Computed values

- orthorhombic Cd3HgS2Se2 (Pmm2), +1.5% biaxial strain in the (100) plane: DFT (PBEsol) lattice constant a 4.158 Å, unit cell dimension b 4.286 Å, lattice constant c 12.07 Å, crystallographic density D_x 5.864 g/cm^3, mean nearest-neighbour distance 2.579 Å, shortest bond length from Hg to its first coordination sphere 2.577 Å
- monoclinic Ta2Nb4CN2 (C2), -1% uniaxial strain along [001]: r2SCAN meta-GGA lattice constant a 5.351 Å, unit cell dimension b 9.274 Å, lattice constant c 4.898 Å, crystallographic density D_x 10.57 g/cm^3, mean nearest-neighbour distance 2.162 Å, shortest bond length from Nb to its first coordination sphere 2.166 Å
- monoclinic AuSbV2O7 (C2), +1.5% biaxial strain in the (001) plane: DFT (PBEsol) lattice constant a 7.461 Å, unit cell dimension b 8.854 Å, lattice constant c 5.171 Å, crystallographic density D_x 5.321 g/cm^3, mean nearest-neighbour distance 1.766 Å, shortest bond length from Au to its first coordination sphere 2.010 Å
- tetragonal PrCo4In8 (I4/mmm): DFT (PBE) lattice constant a 9.442 Å, lattice constant c 5.619 Å
- trigonal Pb2SnSe3 (P-3m1), at 2 GPa: DFT (PBE) lattice constant a 4.303 Å, lattice constant c 10.55 Å, crystallographic density D_x 7.560 g/cm^3, mean nearest-neighbour distance 3.032 Å
- trigonal CrMoN2 (P-3m1), -0.75% biaxial strain in the (11-20) plane: DFT (PBE) (remark: doubtful) lattice constant a 2.782 Å, lattice constant c 5.355 Å, crystallographic density D_x 8.089 g/cm^3, mean nearest-neighbour distance 2.062 Å, shortest bond length from Mo to its first coordination sphere 2.156 Å, longest Mo–neighbour distance in the first coordination sphere 2.160 Å
- Eu2SnP2 (Ibam): PBE+U lattice constant a 7.764 Å, unit cell dimension b 11.82 Å, lattice constant c 6.265 Å
- hexagonal FeTaP2Br2 (P-6m2): PBE+D3(BJ) lattice constant a 3.240 Å, lattice constant c 11.93 Å, crystallographic density D_x 7.022 g/cm^3, mean nearest-neighbour distance 2.458 Å
- tetragonal Ti2Ag (I4/mmm), +2% biaxial strain in the (001) plane: DFT (PBEsol) lattice constant a 2.957 Å, lattice constant c 11.52 Å, crystallographic density D_x 6.713 g/cm^3, mean nearest-neighbour distance 2.806 Å, shortest bond length from Ag to its first coordination sphere 2.872 Å, longest Ag–neighbour distance in the first coordination sphere 2.957 Å; vs expt.: unstrained Ti2Ag (MoSi2 type (C11b), I4/mmm): a = 2.96, c = 11.85 Å (converted to the accepted unit cell)
- monoclinic HfZrNb2O8 (Pm), +1.5% uniaxial strain along [001]: DFT (PBEsol) lattice constant a 5.333 Å, unit cell dimension b 3.261 Å, lattice constant c 7.926 Å, crystallographic density D_x 7.358 g/cm^3, mean nearest-neighbour distance 2.069 Å, shortest bond length from Nb to its first coordination sphere 2.038 Å
- cubic FePd (iron palladium) (Pm-3m): DFT (PBEsol) (remark: not the ground state) lattice constant a 2.998 Å, crystallographic density D_x 9.998 g/cm^3, mean nearest-neighbour distance 2.597 Å
- orthorhombic GdMn4Fe2Sn6 (Cmm2): PBE+U lattice constant a 5.458 Å, unit cell dimension b 9.501 Å, lattice constant c 9.007 Å
- Ba2MnSnO6 (P-3m1), -1% uniaxial strain along [0001]: DFT (PBE) lattice constant a 5.902 Å, lattice constant c 5.221 Å, crystallographic density D_x 5.738 g/cm^3, mean nearest-neighbour distance 2.135 Å, shortest bond length from Sn to its first coordination sphere 2.098 Å, longest Sn–neighbour distance in the first coordination sphere 2.098 Å
- wurtzite boron arsenide, -1% biaxial strain in the (0001) plane: DFT (PBE) lattice constant a 3.355 Å, lattice constant c 5.616 Å, crystallographic density D_x 5.200 g/cm^3, mean nearest-neighbour distance 2.064 Å, shortest bond length from B to its first coordination sphere 2.064 Å, longest B–neighbour distance in the first coordination sphere 2.096 Å; vs expt.: unstrained BAs (zincblende, F-43m): density 5.22 g/cm³ (300 K)
- high-temperature cubic Ni3Sn: DFT (PBE) lattice constant a 5.938 Å, crystallographic density D_x 9.351 g/cm^3, mean nearest-neighbour distance 2.571 Å; vs expt.: a = 5.98 Å (Fe3Al type (D0_3))
- triclinic HfZrS4 (P-1), C2/m order with 33% unlike pairs: r2SCAN+D3(BJ) lattice constant a 3.647 Å, unit cell dimension b 6.892 Å, lattice constant c 11.28 Å, crystallographic density D_x 4.908 g/cm^3, mean nearest-neighbour distance 2.542 Å